Calculated properties

CsU₂O₄F₅ (Cmcm, No. 63)
functional: r2SCAN
cesium 5p occupation number per atom: 6.0
DOS-weighted average of E − E_VBM over occupied Cs 5p states: -5.48 eV
uranium 6d occupation number per atom: 1.5
DOS-weighted average of E − E_VBM over occupied U 6d states: -3.17 eV
uranium 5f occupation number per atom: 2.6
DOS-weighted average of E − E_VBM over occupied U 5f states: -1.48 eV

LaMgCrSnO6 (Pc)
functional: r2SCAN+U
tin 5s occupation number per atom: 0.6
DOS-weighted average of E − E_VBM over occupied Sn 5s states: -7.43 eV
tin 5p occupation number per atom: 0.9
DOS-weighted average of E − E_VBM over occupied Sn 5p states: -4.80 eV
oxygen 2p occupation number per atom: 5.0
DOS-weighted average of E − E_VBM over occupied O 2p states: -3.00 eV

Cs₂NaMn(CN)₆ (P2₁/c, No. 14)
functional: r2SCAN
nitrogen 2p occupation number per atom: 3.6
DOS-weighted average of E − E_VBM over occupied N 2p states: -3.69 eV

YNiZn₁₁ (C2/m, No. 12)
functional: r2SCAN
yttrium 4d occupation number per atom: 3.0
occupied Y 4d band centre relative to EF: -2.17 eV
nickel 3d occupation number per atom: 9.1
occupied Ni 3d band centre relative to EF: -1.79 eV
zinc 3d occupation number per atom: 10
occupied Zn 3d band centre relative to EF: -7.67 eV

Ba6Rh2IBr3 (C2/m)
functional: r2SCAN+rVV10
barium 5p occupation number per atom: 5.9
occupied Ba 5p band centre relative to EF: -14.49 eV
rhodium 4d occupation number per atom: 9.1
occupied Rh 4d band centre relative to EF: -2.06 eV
iodine 5p occupation number per atom: 5.7
occupied I 5p band centre relative to EF: -5.47 eV

YRhAs (P21/m)
functional: r2SCAN
arsenic 4p occupation number per atom: 3.6
occupied As 4p band centre relative to EF: -3.84 eV

CsCdAuTe₂ (Cmme, No. 67)
functional: r2SCAN+rVV10
tellurium 5s occupation number per atom: 1.9
DOS-weighted average of E − E_VBM over occupied Te 5s states: -10.68 eV
tellurium 5p occupation number per atom: 4.9
DOS-weighted average of E − E_VBM over occupied Te 5p states: -1.91 eV

PtSn4 (P4/nbm)
functional: r2SCAN
platinum 5d occupation number per atom: 9.0
occupied Pt 5d band centre relative to EF: -4.00 eV
tin 5s occupation number per atom: 1.6
occupied Sn 5s band centre relative to EF: -6.95 eV
tin 5p occupation number per atom: 2.4
occupied Sn 5p band centre relative to EF: -3.66 eV

Hf₆NbIn₅ (Cmmm, No. 65)
functional: r2SCAN
hafnium 5d occupation number per atom: 3.1
occupied Hf 5d band centre relative to EF: -1.72 eV
niobium 4d occupation number per atom: 4.3
occupied Nb 4d band centre relative to EF: -1.46 eV
indium 5s occupation number per atom: 1.0
occupied In 5s band centre relative to EF: -6.31 eV

BaFe2(P2O7)2 (P-1)
functional: r2SCAN+U
barium 5p occupation number per atom: 6.0
DOS-weighted average of E − E_VBM over occupied Ba 5p states: -10.42 eV
iron 3d occupation number per atom: 5.6
DOS-weighted average of E − E_VBM over occupied Fe 3d states: -5.60 eV
phosphorus 3p occupation number per atom: 1.1
DOS-weighted average of E − E_VBM over occupied P 3p states: -5.23 eV

Mg₃₀NiAlO₃₂ (P4/mmm, No. 123)
functional: r2SCAN+U
nickel 3d occupation number per atom: 8.9
DOS-weighted average of E − E_VBM over occupied Ni 3d states: -1.68 eV
aluminum 3p occupation number per atom: 0.7
DOS-weighted average of E − E_VBM over occupied Al 3p states: -7.37 eV
oxygen 2p occupation number per atom: 5.5
DOS-weighted average of E − E_VBM over occupied O 2p states: -5.62 eV

Y₁₁Fe₄Ga₉ (Cmmm, No. 65)
functional: r2SCAN
yttrium 4d occupation number per atom: 2.2
occupied Y 4d band centre relative to EF: -1.91 eV
iron 3d occupation number per atom: 6.8
occupied Fe 3d band centre relative to EF: -1.87 eV
gallium 4s occupation number per atom: 1.2
occupied Ga 4s band centre relative to EF: -6.35 eV

Ta₄Ru₅Ga (P4/mmm, No. 123)
functional: r2SCAN
gallium 4p occupation number per atom: 2.2
occupied Ga 4p band centre relative to EF: -4.39 eV

Tl₃Mg₂US₆ (C2/m, No. 12)
functional: r2SCAN
thallium 6s occupation number per atom: 1.8
DOS-weighted average of E − E_VBM over occupied Tl 6s states: -4.21 eV
thallium 6p occupation number per atom: 0.9
uranium 6d occupation number per atom: 2.7
uranium 5f occupation number per atom: 2.8
DOS-weighted average of E − E_VBM over occupied U 5f states: -0.80 eV

NaBaAsF₆ (P312, No. 149)
functional: r2SCAN
fluorine 2p occupation number per atom: 5.7
DOS-weighted average of E − E_VBM over occupied F 2p states: -3.54 eV

La2FePtN (P4/mmm)
functional: r2SCAN
platinum 5d occupation number per atom: 9.0
occupied Pt 5d band centre relative to EF: -3.25 eV
nitrogen 2p occupation number per atom: 4.1
occupied N 2p band centre relative to EF: -4.46 eV

Ca₂MoN₃ (P1̄, No. 2)
functional: r2SCAN
molybdenum 4d occupation number per atom: 4.2
DOS-weighted average of E − E_VBM over occupied Mo 4d states: -4.14 eV
nitrogen 2p occupation number per atom: 4.3
DOS-weighted average of E − E_VBM over occupied N 2p states: -3.32 eV

Pt₆AuB₃ (P1, No. 1)
functional: r2SCAN
platinum 5d occupation number per atom: 8.9
occupied Pt 5d band centre relative to EF: -3.88 eV
gold 5d occupation number per atom: 9.7
occupied Au 5d band centre relative to EF: -4.17 eV
boron 2p occupation number per atom: 2.4
occupied B 2p band centre relative to EF: -5.39 eV

HfTiRh₂Sb₂ (Pm, No. 6)
functional: r2SCAN
hafnium 5d occupation number per atom: 2.9
DOS-weighted average of E − E_VBM over occupied Hf 5d states: -2.47 eV
titanium 3d occupation number per atom: 2.8
DOS-weighted average of E − E_VBM over occupied Ti 3d states: -1.70 eV
rhodium 4d occupation number per atom: 8.4
DOS-weighted average of E − E_VBM over occupied Rh 4d states: -2.96 eV

CdCoTeO6 (P-31c)
functional: r2SCAN+U
cadmium 4d occupation number per atom: 9.9
DOS-weighted average of E − E_VBM over occupied Cd 4d states: -5.92 eV
cobalt 3d occupation number per atom: 6.9
DOS-weighted average of E − E_VBM over occupied Co 3d states: -3.51 eV
tellurium 5s occupation number per atom: 0.7
DOS-weighted average of E − E_VBM over occupied Te 5s states: -9.43 eV

MnNi4Sb (C2/m)
functional: r2SCAN
antimony 5p occupation number per atom: 3.7
occupied Sb 5p band centre relative to EF: -5.25 eV

Ba₂SrSbO₆ (Fm3̄m, No. 225)
functional: r2SCAN
oxygen 2p occupation number per atom: 5.2
occupied O 2p band centre relative to EF: -1.52 eV

Zr₃Pt₂ (P4/mbm, No. 127)
functional: r2SCAN
zirconium 4d occupation number per atom: 3.0
occupied Zr 4d band centre relative to EF: -2.20 eV
platinum 5d occupation number per atom: 8.8
occupied Pt 5d band centre relative to EF: -4.04 eV

Rb₃CePm₂Se₆ (C2/m, No. 12)
functional: r2SCAN+rVV10
rubidium 4p occupation number per atom: 6.0
DOS-weighted average of E − E_VBM over occupied Rb 4p states: -11.68 eV
cerium 5d occupation number per atom: 1.7
cerium 4f occupation number per atom: 1.2
DOS-weighted average of E − E_VBM over occupied Ce 4f states: -0.21 eV
promethium 5d occupation number per atom: 1.8